Relaxed structures from a DFT study of Hf on Mg's site in MgZn3Se4 (P-43m)

They can include metastable forms and reference structures, such as a clean host or a free molecule. Learned potentials proposed many of the starting structures, and made any amorphous part.

A periodic cell (HfMg5Se24Zn18, charge +2), relaxed in r2SCAN with forces of up to 0.23 eV/Å left:
48
Lattice="-5.7376 -5.7376 5.7376 -5.7376 5.7376 5.7376 -5.7376 0 -11.4751" pbc="T T T"
Se -7.199 -1.45 -10.007
Zn -8.651 0.101 -8.559
Se -7.204 1.492 -7.186
Zn -8.518 -2.788 -5.811
Mg -5.728 0.012 -5.714
Zn -8.545 2.848 -5.65
Se -9.996 -4.248 -4.283
Se -7.2 -1.467 -4.265
Se -9.991 1.46 -4.28
Zn -2.935 -0.073 -2.941
Zn -8.59 -0.005 -2.865
Zn -5.732 2.857 -2.86
Zn -11.527 -2.803 -2.806
Zn -11.364 2.834 -2.828
Se -7.202 -4.252 -1.487
Se -9.987 -1.478 -1.483
Se -4.291 -1.457 -1.479
Se -12.909 1.489 -1.487
Se -7.21 1.478 -1.482
Se -9.997 4.293 -1.46
Zn -8.6 -2.879 -0.01
Mg -11.43 0.009 -0.01
Mg -5.767 0.007 -0.009
Zn -8.6 2.86 -0.011
Se -7.198 4.29 1.439
Se -9.992 -4.253 1.474
Se -7.211 -1.478 1.463
Se -12.908 -1.448 1.465
Se -9.983 1.478 1.464
Se -4.288 1.485 1.464
Zn -5.668 -2.795 2.789
Zn -8.609 -0.009 2.847
Zn -5.823 2.835 2.803
Zn -11.467 2.853 2.843
Zn -14.266 -0.058 2.925
Se -4.248 -1.45 4.246
Se -7.199 -4.249 4.258
Se -9.994 -1.472 4.253
Se -7.201 1.46 4.255
Zn -8.648 2.841 5.634
Hf -5.734 -5.715 5.736
Mg -11.465 0.011 5.698
Mg -5.728 0.009 5.727
Zn -8.677 -2.798 5.793
Se -7.204 -1.456 7.205
Se -9.99 1.492 7.175
Zn -8.534 0.094 8.533
Se -9.999 -1.444 9.992

A periodic cell (HfMg5Se24Zn18, atomic moments summing to 1.3 μB), relaxed in r2SCAN:
48
Lattice="-5.7376 -5.7376 5.7376 -5.7376 5.7376 5.7376 -5.7376 0 -11.4751" pbc="T T T"
Se -10.01 -1.467 -7.199
Se -7.196 1.462 -7.215
Zn -8.579 -2.847 -5.743
Mg -5.727 0.002 -5.75
Zn -8.589 2.852 -5.739
Se -7.187 -1.455 -4.269
Se -10.003 1.469 -4.269
Se -9.973 -4.231 -4.241
Zn -11.476 -2.847 -2.852
Zn -8.605 -0.005 -2.873
Zn -2.885 -0.001 -2.891
Zn -11.471 2.852 -2.853
Zn -5.74 2.866 -2.872
Se -7.197 -4.26 -1.462
Se -10.004 -1.454 -1.458
Se -4.264 -1.47 -1.476
Se -12.944 1.461 -1.461
Se -7.207 1.47 -1.475
Se -9.999 4.267 -1.472
Zn -8.605 -2.869 -0.004
Mg -11.478 0.002 0.012
Mg -5.734 0.002 -0.017
Zn -8.605 2.865 -0.004
Se -10.013 -4.26 1.456
Se -12.946 -1.471 1.471
Se -7.208 -1.454 1.451
Se -10.003 1.47 1.469
Se -4.265 1.458 1.456
Se -7.211 4.266 1.467
Zn -5.731 -2.843 2.844
Zn -5.739 2.851 2.846
Zn -14.326 -0.002 2.885
Zn -8.606 -0.005 2.867
Zn -2.881 -0.004 2.88
Zn -11.469 2.866 2.865
Se -7.237 -4.228 4.232
Se -4.241 4.239 4.238
Se -10.024 -1.454 4.264
Se -7.207 1.468 4.262
Hf -5.735 -5.724 5.73
Zn -8.632 -2.848 5.737
Mg -11.484 0.003 5.746
Mg -5.737 0.009 5.736
Zn -8.619 2.853 5.73
Se -7.2 -1.468 7.195
Se -10.012 1.465 7.209
Se -7.228 4.24 7.228
Zn -8.589 0.001 8.588

A periodic cell (HfMg5Se24Zn18, charge -2), relaxed in r2SCAN with forces of up to 0.33 eV/Å left:
48
Lattice="-5.7376 -5.7376 5.7376 -5.7376 5.7376 5.7376 -5.7376 0 -11.4751" pbc="T T T"
Zn -8.532 0.047 -8.61
Se -7.217 1.489 -7.131
Se -10.078 4.239 -7.083
Zn -9.409 -3.575 -6.562
Mg -5.74 0.001 -5.683
Zn -8.597 2.832 -5.671
Mg -11.469 0.009 -5.633
Hf -11.139 -5.271 -5.435
Se -7.187 -1.445 -4.259
Se -12.858 4.309 -4.304
Se -9.942 1.447 -4.195
Se -9.557 -4.169 -3.87
Zn -12.291 -3.572 -3.724
Zn -5.771 -2.768 -2.866
Zn -2.829 0.017 -2.856
Zn -11.396 2.889 -2.885
Zn -8.526 -0.096 -2.773
Zn -14.459 0.15 -2.642
Se -10.031 -1.479 -1.494
Se -12.809 1.552 -1.459
Se -4.221 -1.437 -1.437
Se -7.155 1.505 -1.438
Se -9.944 4.267 -1.404
Se -7.053 -4.249 -1.337
Zn -8.633 -2.797 -0.079
Mg -11.383 0.014 -0.026
Mg -5.696 0.036 0.018
Zn -8.57 2.858 0.046
Se -7.252 -1.391 1.426
Se -9.932 -4.262 1.458
Se -12.844 -1.497 1.466
Se -10.001 1.522 1.517
Se -4.224 1.523 1.45
Se -7.15 4.272 1.503
Zn -5.805 -2.747 2.842
Zn -11.414 -2.906 2.853
Zn -8.606 0.053 2.876
Zn -5.709 2.838 2.898
Zn -14.091 -0.128 3.052
Se -7.205 -4.21 4.228
Se -10.005 -1.437 4.238
Se -4.337 -1.307 4.186
Se -7.181 1.468 4.303
Zn -8.555 -2.786 5.709
Mg -11.363 0.007 5.829
Zn -8.555 2.894 5.75
Se -7.384 -1.273 7.25
Se -10 1.581 7.257

A periodic cell (HfMg5Se24Zn18, charge -2, atomic moments summing to 1.3 μB), relaxed in r2SCAN with forces of up to 0.26 eV/Å left:
48
Lattice="-5.7376 -5.7376 5.7376 -5.7376 5.7376 5.7376 -5.7376 0 -11.4751" pbc="T T T"
Se -7.286 -1.496 -9.756
Se -7.157 1.443 -7.153
Zn -8.707 -2.931 -5.791
Mg -5.69 -0.007 -5.661
Zn -8.518 2.828 -5.67
Se -10.14 -4.408 -4.393
Se -12.931 -1.453 -4.253
Se -7.282 -1.531 -4.347
Se -10.026 1.465 -4.266
Zn -11.503 -2.94 -2.922
Zn -8.609 -0.056 -2.903
Zn -5.678 2.797 -2.897
Zn -11.45 2.853 -2.797
Zn -2.326 -0.466 -2.327
Se -7.282 -4.304 -1.527
Se -15.48 -1.493 -1.49
Se -10.028 -1.526 -1.531
Se -4.471 -1.511 -1.549
Se -7.22 1.414 -1.522
Se -12.933 1.452 -1.444
Se -10.009 4.255 -1.449
Zn -8.603 2.804 -0.053
Zn -8.684 -2.941 0.005
Mg -11.486 -0.069 -0.036
Mg -5.691 0.036 0.016
Se -7.216 4.234 1.294
Se -7.228 -1.49 1.372
Se -10.032 1.414 1.418
Se -9.949 -4.329 1.524
Se -12.912 -1.485 1.513
Se -4.337 1.529 1.531
Zn -5.669 -2.845 2.755
Zn -8.655 -0.125 2.814
Zn -14.407 -0.034 2.82
Zn -11.561 2.8 2.793
Zn -2.952 0.125 2.906
Zn -6.208 3.431 3.427
Se -7.255 -3.989 4.233
Se -7.269 1.298 4.199
Se -10.073 -1.47 4.278
Se -4.293 -1.441 4.265
Zn -8.079 3.428 5.229
Hf -6.062 5.437 5.439
Mg -5.773 0.003 5.72
Mg -11.471 0.071 5.75
Zn -8.71 -2.831 5.835
Se -9.957 1.533 7.132
Zn -8.602 0.106 8.515

A periodic cell (HfMg5Se24Zn18, charge -4, atomic moments summing to 1.2 μB), relaxed in r2SCAN:
48
Lattice="-5.7376 -5.7376 5.7376 -5.7376 5.7376 5.7376 -5.7376 0 -11.4751" pbc="T T T"
Se -7.148 -1.246 -10.049
Se -7.21 1.397 -7.157
Zn -8.649 -2.892 -5.811
Mg -5.728 0.002 -5.653
Zn -8.502 2.725 -5.517
Se -10.121 -4.332 -4.377
Se -7.306 -1.451 -4.263
Se -10.11 1.433 -4.246
Se -4.217 1.361 -4.17
Zn -11.577 -2.922 -2.955
Zn -5.776 -2.846 -2.891
Zn -11.483 3.091 -2.924
Zn -8.73 -0.066 -2.824
Zn -5.626 2.68 -2.7
Zn -2.257 -0.477 -2.441
Se -12.872 1.759 -1.572
Se -7.289 -4.213 -1.496
Se -4.331 -1.524 -1.482
Se -10.004 4.359 -1.485
Se -10.19 -1.488 -1.442
Se -7.282 1.329 -1.408
Se -14.466 -0.882 -0.812
Mg -11.93 -0.058 -0.1
Zn -8.797 2.746 -0.059
Zn -8.783 -2.915 0.023
Mg -5.704 -0.063 0.056
Se -7.351 4.205 1.172
Se -7.309 -1.51 1.407
Se -10.22 1.344 1.395
Se -4.348 1.512 1.519
Se -12.814 -1.612 1.793
Zn -5.709 -2.899 2.756
Zn -8.78 -0.112 2.822
Zn -14.351 0.038 2.802
Zn -2.948 0.028 2.855
Zn -5.709 3.459 3.015
Se -7.217 1.212 4.07
Se -7.118 -4.155 4.314
Se -4.342 -1.441 4.274
Se -10.036 -1.524 4.383
Zn -7.557 3.425 4.921
Hf -5.506 5.269 5.123
Mg -11.529 0.081 5.74
Zn -8.578 -2.922 5.838
Mg -5.921 -0.078 5.772
Se -9.984 1.586 7.045
Se -7.373 -1.446 7.329
Zn -9.859 -0.378 8.452

A periodic cell (HfMg5Se24Zn18, charge -3, atomic moments summing to 0.6 μB), relaxed in r2SCAN:
48
Lattice="-5.7376 -5.7376 5.7376 -5.7376 5.7376 5.7376 -5.7376 0 -11.4751" pbc="T T T"
Zn -8.492 0.061 -8.632
Se -7.153 1.495 -7.194
Se -10.151 4.096 -7.034
Zn -9.27 -3.31 -6.164
Mg -5.742 -0.029 -5.754
Zn -8.605 2.724 -5.723
Mg -11.558 -0.057 -5.588
Hf -11.135 -5.256 -5.492
Se -7.169 -1.465 -4.273
Se -12.809 4.343 -4.301
Se -9.951 1.387 -4.2
Zn -12.315 -3.459 -3.919
Se -9.601 -4.198 -3.811
Zn -5.732 -2.792 -2.885
Zn -2.802 0.016 -2.895
Zn -11.38 2.867 -2.891
Zn -8.525 -0.112 -2.796
Zn -15.08 0.612 -2.029
Se -9.994 -1.494 -1.495
Se -4.182 -1.449 -1.463
Se -7.131 1.485 -1.472
Se -12.778 1.594 -1.427
Se -9.891 4.256 -1.43
Zn -8.593 -2.826 -0.102
Mg -11.386 0.013 -0.071
Mg -5.68 0.007 -0.019
Zn -8.537 2.847 0.022
Se -9.927 -4.301 1.396
Se -12.83 -1.551 1.397
Se -7.239 -1.388 1.411
Se -4.232 1.482 1.418
Se -9.98 1.503 1.488
Se -7.119 4.25 1.486
Zn -11.401 -2.936 2.797
Zn -5.771 -2.726 2.829
Zn -8.624 0.021 2.875
Zn -5.71 2.773 2.89
Zn -14.04 -0.158 2.977
Se -7.177 -4.232 4.184
Se -10.022 -1.478 4.212
Se -4.339 -1.273 4.207
Se -7.212 1.432 4.297
Se -12.748 1.458 4.375
Zn -8.507 -2.794 5.704
Mg -11.303 -0.003 5.842
Zn -8.497 2.918 5.772
Se -9.982 1.613 7.249
Se -7.541 -1.209 7.27

A periodic cell (HfMg5Se24Zn18, charge -1, atomic moments summing to 0.6 μB), relaxed in r2SCAN:
48
Lattice="-5.7376 -5.7376 5.7376 -5.7376 5.7376 5.7376 -5.7376 0 -11.4751" pbc="T T T"
Se -7.161 1.555 -7.214
Zn -9.15 -3.325 -6.192
Mg -5.846 -0.035 -5.7
Zn -8.6 2.886 -5.733
Se -7.328 -1.547 -4.343
Se -9.991 1.515 -4.273
Se -9.93 -4.307 -4.009
Zn -14.171 -0.014 -3.022
Zn -5.85 -2.802 -2.891
Zn -3.037 -0.067 -2.937
Zn -8.536 -0.01 -2.922
Zn -5.733 2.867 -2.858
Zn -11.451 2.962 -2.929
Zn -11.437 -2.764 -2.806
Se -12.865 1.485 -1.567
Se -4.359 -1.463 -1.452
Se -15.644 -1.414 -1.548
Se -7.206 1.486 -1.459
Se -7.216 -4.225 -1.393
Se -9.984 -1.38 -1.438
Se -10.032 4.259 -1.4
Mg -11.477 0.072 0.016
Zn -8.619 2.845 0.025
Zn -8.596 -2.762 0.075
Mg -5.816 -0.019 0.077
Se -1.357 -1.307 1.342
Se -10.075 -4.256 1.419
Se -4.291 1.561 1.416
Se -12.935 -1.439 1.482
Se -10.034 1.518 1.517
Se -7.225 4.304 1.463
Se -7.17 -1.519 1.558
Zn -8.558 0.002 2.788
Zn -2.783 0.155 2.766
Zn -5.744 2.909 2.857
Zn -14.261 -0.083 3.041
Zn -5.069 -3.567 3.536
Se -4.177 -1.238 4.112
Se -7.454 -4.294 4.207
Se -10.042 -1.385 4.234
Se -7.202 1.532 4.241
Hf -5.557 -5.383 5.557
Mg -5.652 0.066 5.634
Zn -8.676 -2.77 5.696
Zn -8.56 2.973 5.69
Mg -11.467 0.057 5.767
Se -7.071 -1.504 7.069
Se -9.869 1.466 7.116

A periodic cell (HfMg5Se24Zn18, charge +1, atomic moments summing to 0.7 μB), relaxed in r2SCAN with forces of up to 0.28 eV/Å left:
48
Lattice="-5.7376 -5.7376 5.7376 -5.7376 5.7376 5.7376 -5.7376 0 -11.4751" pbc="T T T"
Zn -8.62 0.066 -8.588
Se -7.178 1.481 -7.212
Se -9.977 4.223 -7.225
Zn -8.541 -2.808 -5.782
Mg -5.713 0.015 -5.731
Zn -8.556 2.836 -5.699
Se -9.971 -4.198 -4.266
Se -12.943 -1.444 -4.267
Se -7.187 -1.45 -4.271
Se -9.993 1.462 -4.271
Zn -8.588 0.001 -2.868
Zn -2.9 -0.03 -2.906
Zn -5.732 2.863 -2.865
Zn -11.487 -2.804 -2.833
Zn -11.423 2.838 -2.839
Se -7.209 -4.252 -1.493
Se -9.985 -1.455 -1.467
Se -4.275 -1.459 -1.479
Se -12.933 1.471 -1.475
Se -7.202 1.478 -1.477
Se -9.994 4.283 -1.474
Zn -8.598 -2.871 -0.009
Mg -11.452 0.012 -0.003
Mg -5.742 0.011 -0.013
Zn -8.597 2.866 -0.01
Se -9.989 -4.251 1.473
Se -12.918 -1.462 1.459
Se -7.207 -1.46 1.452
Se -9.992 1.481 1.46
Se -4.265 1.484 1.453
Se -7.204 4.287 1.454
Zn -5.704 -2.817 2.815
Zn -8.607 -0.002 2.848
Zn -5.777 2.845 2.823
Zn -11.467 2.866 2.847
Zn -14.295 -0.037 2.884
Se -4.248 -1.447 4.244
Se -7.224 -4.199 4.25
Se -10.012 -1.449 4.25
Se -7.205 1.464 4.254
Hf -5.73 -5.724 5.731
Mg -11.483 0.016 5.713
Mg -5.727 0.011 5.726
Zn -8.636 2.844 5.684
Zn -8.648 -2.801 5.756
Se -10.009 1.475 7.192
Se -7.22 4.229 7.218
Zn -8.579 0.048 8.571

A periodic cell (HfMg5Se24Zn18), relaxed in r2SCAN with forces of up to 0.28 eV/Å left:
48
Lattice="-5.7376 -5.7376 5.7376 -5.7376 5.7376 5.7376 -5.7376 0 -11.4751" pbc="T T T"
Zn -7.846 0.974 -9.354
Se -9.883 -1.433 -7.297
Se -7.21 1.597 -7.067
Zn -8.606 -2.825 -5.84
Mg -11.391 -0.092 -5.806
Mg -5.793 -0.026 -5.753
Zn -8.664 2.918 -5.642
Se -7.193 -1.535 -4.267
Se -12.914 -1.444 -4.252
Se -9.956 1.364 -4.265
Se -4.323 1.447 -4.274
Se -9.921 -4.263 -4.213
Zn -3 -0.083 -2.926
Zn -8.534 -0.047 -2.856
Zn -11.474 -2.846 -2.801
Zn -14.34 -0.036 -2.842
Zn -11.396 2.676 -2.826
Zn -5.731 2.848 -2.823
Se -10.044 4.214 -1.454
Se -7.212 -4.308 -1.431
Se -9.947 -1.473 -1.443
Se -4.3 -1.512 -1.426
Se -12.927 1.396 -1.425
Se -7.194 1.443 -1.438
Se -15.819 -1.367 -1.345
Zn -8.607 -2.909 0.031
Mg -11.45 -0.051 0.034
Zn -8.631 2.815 0.017
Mg -5.732 -0.003 0.067
Hf -0.333 0.17 0.285
Se -12.929 -1.474 1.531
Se -7.187 -1.534 1.475
Se -10.005 1.428 1.502
Se -4.429 1.592 1.533
Se -7.271 4.262 1.473
Zn -8.593 -0.076 2.848
Zn -5.591 -2.8 2.872
Zn -11.491 2.82 2.887
Zn -14.305 -0.087 2.962
Zn -5.834 2.946 2.971
Se -7.255 -4.269 4.133
Se -9.97 -1.512 4.28
Se -7.205 1.372 4.251
Mg -11.479 -0.077 5.738
Zn -8.671 2.68 5.665
Zn -8.597 -2.921 5.829
Se -10.034 1.385 7.214
Se -7.177 3.933 7.164

A periodic cell (HfMg5Se24Zn18, atomic moments summing to 1.2 μB), relaxed in r2SCAN:
48
Lattice="-5.7376 -5.7376 5.7376 -5.7376 5.7376 5.7376 -5.7376 0 -11.4751" pbc="T T T"
Hf -5.977 0.068 -11.221
Zn -8.02 0.44 -9.175
Se -9.895 -1.397 -7.302
Se -7.174 1.537 -7.15
Se -10.109 4.321 -7.087
Zn -8.624 -2.796 -5.815
Mg -11.418 -0.101 -5.775
Mg -5.742 -0.01 -5.737
Zn -8.651 2.874 -5.705
Se -7.182 -1.495 -4.269
Se -9.962 1.37 -4.267
Se -9.976 -4.2 -4.236
Se -12.956 -1.46 -4.242
Se -12.943 3.923 -4.246
Zn -2.902 -0.037 -2.857
Zn -11.463 -2.81 -2.805
Zn -14.361 -0.021 -2.835
Zn -8.545 -0.041 -2.846
Zn -11.391 2.671 -2.792
Zn -5.742 2.853 -2.848
Se -7.22 -4.278 -1.461
Se -10.021 4.238 -1.468
Se -4.264 -1.506 -1.433
Se -9.969 -1.445 -1.419
Se -12.956 1.401 -1.407
Se -7.189 1.455 -1.44
Zn -8.601 -2.886 0.026
Mg -5.721 -0.014 0.034
Zn -8.608 2.854 0.011
Mg -11.477 -0.034 0.055
Se -10.012 -4.287 1.489
Se -12.966 -1.49 1.503
Se -7.184 -1.505 1.473
Se -10.003 1.461 1.48
Se -4.307 1.539 1.457
Se -7.23 4.254 1.499
Zn -8.593 -0.033 2.832
Zn -5.634 -2.812 2.903
Zn -14.343 -0.026 2.899
Zn -11.473 2.854 2.875
Zn -5.753 2.883 2.923
Se -7.225 -4.21 4.246
Se -10.029 -1.44 4.247
Se -7.182 1.383 4.248
Zn -8.648 -2.817 5.738
Mg -11.518 -0.031 5.745
Zn -8.663 2.684 5.674
Se -10.048 1.395 7.227

A periodic cell (HfMg5Se24Zn18, charge -1, atomic moments summing to 0.6 μB), relaxed in r2SCAN:
48
Lattice="-5.7376 -5.7376 5.7376 -5.7376 5.7376 5.7376 -5.7376 0 -11.4751" pbc="T T T"
Se -9.927 -1.416 -7.243
Se -7.072 1.427 -7.207
Zn -8.592 -2.87 -5.773
Mg -5.584 0.006 -5.697
Zn -8.414 2.819 -5.685
Se -10.02 -4.35 -4.403
Se -7.163 -1.477 -4.337
Se -9.942 1.463 -4.3
Se -12.853 -1.406 -4.243
Zn -11.412 -2.906 -2.915
Zn -8.551 -0.046 -2.906
Zn -14.242 0.052 -2.859
Zn -11.432 2.898 -2.95
Zn -2.442 -0.268 -2.536
Se -9.988 4.283 -1.571
Se -7.206 -4.258 -1.519
Se -9.949 -1.511 -1.499
Se -7.152 1.419 -1.542
Se -12.86 1.526 -1.492
Se -15.467 -1.489 -1.415
Se -4.324 -1.509 -1.435
Zn -8.618 2.811 -0.152
Mg -11.425 -0.02 -0.056
Zn -8.601 -2.931 0.037
Mg -5.64 0.096 0.042
Se -7.243 4.176 1.237
Se -7.185 -1.422 1.408
Se -9.995 1.464 1.417
Se -12.804 -1.483 1.493
Se -9.83 -4.374 1.579
Se -4.299 1.559 1.585
Zn -5.688 -2.739 2.823
Zn -14.288 -0.007 2.794
Zn -8.603 -0.007 2.845
Zn -2.833 0.1 2.803
Zn -11.462 2.868 2.832
Zn -11.332 -2.934 2.856
Zn -6.492 3.691 3.589
Se -7.234 -3.934 4.333
Se -10 -1.433 4.281
Se -7.274 1.438 4.3
Hf -5.887 5.632 5.384
Mg -11.522 -0.007 5.707
Mg -5.697 0.035 5.68
Zn -8.719 2.776 5.776
Zn -8.711 -2.759 5.931
Se -7.252 4.242 7.154
Se -10.084 1.4 7.284

A periodic cell (HfMg5Se24Zn18, charge -1, atomic moments summing to 0.6 μB), relaxed in r2SCAN:
48
Lattice="-5.7376 -5.7376 5.7376 -5.7376 5.7376 5.7376 -5.7376 0 -11.4751" pbc="T T T"
Se -7.092 1.457 -7.308
Zn -8.506 -2.681 -5.862
Mg -11.45 0.026 -5.753
Mg -5.623 0.05 -5.759
Zn -8.473 2.83 -5.784
Se -9.945 -3.908 -4.339
Se -7.126 -1.376 -4.298
Se -9.935 1.447 -4.315
Zn -9.436 4.852 -3.679
Zn -11.341 2.995 -2.966
Zn -11.457 -2.696 -2.883
Zn -8.575 -0.008 -2.871
Zn -2.795 0.032 -2.857
Zn -5.794 -2.871 -2.825
Se -7.282 -4.276 -1.579
Se -15.664 -1.497 -1.509
Se -4.262 -1.423 -1.518
Se -12.903 1.545 -1.531
Se -7.164 1.469 -1.463
Se -9.985 -1.388 -1.421
Se -9.948 4.176 -1.312
Zn -8.504 -2.873 -0.069
Mg -5.712 0 -0.004
Mg -11.501 0.071 0.013
Zn -8.555 2.803 0.085
Hf -16.957 -0.073 0.281
Se -12.823 -1.542 1.436
Se -1.59 -1.521 1.424
Se -4.251 1.522 1.417
Se -9.901 -4.241 1.471
Se -7.188 -1.442 1.473
Se -10.006 1.466 1.528
Se -7.159 4.3 1.468
Zn -2.863 0.085 2.812
Zn -5.715 2.902 2.832
Zn -11.405 -2.896 2.865
Zn -5.735 -2.863 2.855
Zn -8.606 -0.008 2.875
Se -4.263 -1.371 4.174
Se -7.183 1.492 4.243
Se -7.094 -4.291 4.346
Se -9.997 -1.449 4.288
Mg -11.559 0.075 5.635
Zn -8.69 2.84 5.647
Zn -8.561 -2.836 5.701
Se -7.237 -1.375 7.189
Se -10.054 1.468 7.167
Zn -8.6 0.101 8.587

A periodic cell (HfMg5Se24Zn18), relaxed in r2SCAN with forces of up to 0.29 eV/Å left:
48
Lattice="-5.7376 -5.7376 5.7376 -5.7376 5.7376 5.7376 -5.7376 0 -11.4751" pbc="T T T"
Se -7.176 1.542 -7.199
Zn -9.059 -3.254 -6.171
Hf -11.222 -5.405 -5.963
Mg -5.843 -0.042 -5.682
Zn -8.559 2.854 -5.671
Se -7.351 -1.568 -4.357
Se -12.84 -1.49 -4.366
Se -9.995 1.501 -4.268
Se -9.987 -4.302 -4.022
Zn -14.173 0.058 -3.03
Zn -5.847 -2.816 -2.917
Zn -3.037 -0.081 -2.948
Zn -8.542 -0.022 -2.914
Zn -11.429 2.963 -2.926
Zn -11.48 -2.74 -2.758
Zn -5.728 2.864 -2.844
Se -12.851 1.492 -1.561
Se -15.65 -1.469 -1.55
Se -4.372 -1.456 -1.471
Se -7.213 1.48 -1.468
Se -7.221 -4.221 -1.415
Se -9.978 -1.397 -1.433
Se -10.032 4.28 -1.414
Mg -11.452 0.071 0.017
Zn -8.624 2.848 0.003
Zn -8.591 -2.783 0.08
Mg -5.839 -0.033 0.072
Se -1.353 -1.32 1.32
Se -10.07 -4.261 1.438
Se -4.301 1.553 1.406
Se -7.228 4.309 1.447
Se -12.924 -1.43 1.483
Se -10.015 1.516 1.508
Se -7.162 -1.547 1.57
Zn -2.781 0.175 2.743
Zn -8.561 -0.019 2.777
Zn -5.802 2.867 2.812
Zn -14.241 -0.088 3.041
Zn -5.047 -3.472 3.53
Se -4.166 -1.221 4.124
Se -7.421 -4.303 4.243
Se -10.036 -1.394 4.24
Se -7.217 1.517 4.244
Zn -8.69 -2.754 5.721
Mg -5.675 0.067 5.651
Zn -8.588 2.969 5.659
Mg -11.473 0.062 5.751
Se -9.9 1.494 7.131

A periodic cell (HfMg5Se24Zn18, charge -2), relaxed in r2SCAN with forces of up to 0.26 eV/Å left:
48
Lattice="-5.7376 -5.7376 5.7376 -5.7376 5.7376 5.7376 -5.7376 0 -11.4751" pbc="T T T"
Se -7.119 -1.392 -10.013
Zn -8.587 0.005 -8.535
Se -7.194 1.486 -7.201
Zn -8.883 -3.25 -6.013
Mg -5.724 -0.006 -5.767
Zn -8.602 2.777 -5.725
Mg -11.564 -0.071 -5.564
Hf -11.151 -5.286 -5.501
Se -7.19 -1.494 -4.348
Se -9.943 1.403 -4.225
Zn -12.369 -3.515 -3.865
Se -9.643 -4.174 -3.823
Zn -5.727 -2.791 -2.925
Zn -2.795 -0.018 -2.91
Zn -11.34 2.909 -2.906
Zn -8.535 -0.123 -2.832
Zn -15.174 0.75 -1.971
Se -9.981 -1.513 -1.515
Se -4.202 -1.449 -1.485
Se -12.733 1.523 -1.53
Se -7.138 1.464 -1.502
Se -9.872 4.295 -1.46
Zn -8.585 -2.816 -0.089
Mg -11.343 0.001 -0.086
Mg -5.69 0.007 -0.019
Zn -8.526 2.85 -0.016
Se -9.917 -4.297 1.415
Se -12.829 -1.522 1.383
Se -7.243 -1.388 1.429
Se -4.227 1.455 1.442
Se -9.967 1.512 1.459
Se -7.111 4.237 1.468
Zn -11.416 -2.929 2.794
Zn -5.786 -2.734 2.835
Zn -8.634 0.031 2.874
Zn -5.727 2.747 2.882
Zn -13.994 -0.123 2.977
Se -7.212 -4.214 4.205
Se -10.044 -1.467 4.199
Se -4.335 -1.387 4.302
Se -7.211 1.412 4.31
Se -12.742 1.483 4.358
Se -4.442 4.127 4.435
Zn -8.565 -2.756 5.699
Mg -11.316 0.004 5.836
Zn -8.517 2.907 5.751
Se -7.53 -1.266 7.287
Se -9.994 1.616 7.256

A periodic cell (HfMg5Se24Zn18, charge -1, atomic moments summing to 0.7 μB), relaxed in r2SCAN:
48
Lattice="-5.7376 -5.7376 5.7376 -5.7376 5.7376 5.7376 -5.7376 0 -11.4751" pbc="T T T"
Zn -8.546 0.002 -8.647
Se -7.158 1.407 -7.179
Se -10.001 4.003 -7.206
Zn -8.873 -3.201 -5.985
Mg -11.508 -0.073 -5.665
Mg -5.744 -0.087 -5.692
Zn -8.564 2.732 -5.695
Se -12.804 4.363 -4.374
Se -7.29 -1.559 -4.335
Se -9.976 1.406 -4.243
Se -10 -4.222 -4.002
Zn -5.758 -2.81 -2.923
Zn -8.569 -0.076 -2.879
Zn -2.837 -0.006 -2.898
Zn -11.362 2.948 -2.932
Zn -11.613 -2.758 -2.825
Zn -15.082 0.822 -2.054
Se -4.234 -1.455 -1.515
Se -7.19 1.457 -1.497
Se -12.719 1.559 -1.53
Se -7.115 -4.257 -1.431
Se -10.006 -1.469 -1.44
Se -9.92 4.291 -1.445
Hf -16.86 0.167 -0.16
Zn -8.608 -2.885 -0.026
Mg -11.453 0.039 -0.011
Mg -5.714 -0.009 -0.049
Zn -8.569 2.844 0.004
Se -12.925 -1.472 1.441
Se -7.253 -1.408 1.405
Se -4.234 1.422 1.412
Se -9.995 -4.288 1.453
Se -9.993 1.489 1.484
Se -7.151 4.24 1.479
Zn -5.741 -2.763 2.783
Zn -11.461 -2.873 2.856
Zn -14.214 -0.021 2.95
Zn -8.635 -0.007 2.874
Zn -5.758 2.708 2.854
Se -7.177 -4.212 4.206
Se -4.273 -1.389 4.218
Se -10 -1.495 4.272
Se -7.224 1.397 4.292
Zn -8.533 2.924 5.704
Zn -8.53 -2.839 5.778
Mg -11.391 0.001 5.79
Se -9.983 1.596 7.146
Se -7.296 -1.423 7.271
